Computed values

compound; space group; case; functional; remark; result
GaIn₅Zn₂Sr₂; Amm2; -; PET-OMat-S (machine-learned potential); -; bulk modulus 40 GPa
Ti₃Zr₂Ge₄ (010); P2₁/c; 10.3-Å-thick slab; hybrid DFT (HSE06); -; work function 3.26 eV
Ga₄PAs₂Sb; Amm2; neutral vacant P site (VP), vs. pure elements, 32 atoms/cell; PET-OMat-S (machine-learned potential); -; defect formation energy 2.93 eV
β-InSe; P6₃/mmc; Sc dopant on an In site (ScIn), 1 out of 16; r2SCAN+D3(BJ); -; substitution energy -1.38 eV
Hf5Ru4Ni; P4/mmm; -; DFT (r2SCAN); -; energy of formation -0.75 eV per atom
NiTi; P21/m; (001) surface, 4.6 Å film; DFT (LDA); doubtful: it includes the strain energy of another functional's geometry; surface energy 2.03 J/m²
Ba₄GeBr₄ (010); C2/m; 9.5-Å-thick slab; DFT (r2SCAN); -; electron affinity 1.69 eV
H₄Al₂Si₂O₉; P1; -; rev-vdW-DF2; -; calculated band gap 4.86 eV
RhRuCa₂O₆ (110); C2/m; 11.9-Å-thick slab; BEEF-vdW; doubtful; work function 5.02 eV
Ca3Mg2Ga4; C2/m; (110) surface, 12.4 Å film; MACE-MPA-0 (machine-learned potential); -; surface energy 0.76 J/m²
Hg₇ZnMg₂S₆Se₄; C2; -; hybrid DFT (HSE06); -; energy of formation -0.54 eV per atom
GaPtBa₂; R3m; -; PET-OMAD-S (machine-learned potential); -; volume 38.2 Å³ per atom
IrSrGe₃; I4mm; -; DFT (PBEsol); -; volume 19.9 Å³ per atom
WMoSc₄O₁₂; Amm2; -; DFT (r2SCAN); doubtful; hole mass (harmonic mean over directions) 1.907 m_e
AlGa₅N₅P; Cm; C dopant on a N site (CN) (site 4 of 5), doped with 10% carbon; hybrid DFT (HSE06); -; "calculated widest gap near the Fermi level 0.734 eV; calculated gap between filled and empty levels 0.000 eV"
Cu₃AgSr₂P₄; P-4m2; -; vdW-DF2; -; density of states within about 0.4 eV of the Fermi level 0.358 states/eV per atom
PtCo₂W (100); I-4m2; 5.5-Å-thick slab; DFT (r2SCAN); -; surface energy 2.94 J/m²
Ti2Co3Sn2; R3m; -; DFT (PBEsol); -; "density of states within about 0.4 eV of the Fermi level 0.559 states/eV per atom; spin polarisation near the Fermi level 40.58 %; largest spin moment on one atom 0.656 μB"
Cu₂AuPd₂; -; (001)-oriented film, ~9 Å thick ({110} of the parent tetragonal lattice), outermost Pd replaced by Pt; rVV10; -; density of states within about 0.2 eV of the Fermi level 0.740 states/eV per atom
LaRu2SiAs; I4mm; -; PET-OMAD-S (machine-learned potential); -; bulk modulus 130 GPa
GaCuTe₂ (11-20); P3m1; 4.2-Å-thick slab; DFT (PBEsol); -; surface energy 0.27 J/m²
FeW₂Ta₃; P4/mmm; neutral vacant Fe site (VFe), vs. pure elements, 24 atoms/cell; MS-B86bl; doubtful: it includes the strain energy of another functional's geometry; defect formation energy 2.55 eV
Ag2HgGeSe2Te2; C2; Cd substituting for Hg, 1 in 4; GW (G0W0@HSE06); -; "calculated widest gap near the Fermi level 0.497 eV; calculated gap between filled and empty levels 0.497 eV"
V₂MgO₄; Imma; Se dopant on an O site (Se_O) (next to 2 Mg and 2 V), 1 out of 16; r2SCAN+D3(BJ); -; "density of states within about 0.4 eV of the Fermi level 0.241 states/eV per atom; spin polarisation near the Fermi level 99.99 %; net spin moment of the cell 16 μB; largest spin moment on one atom 1.795 μB"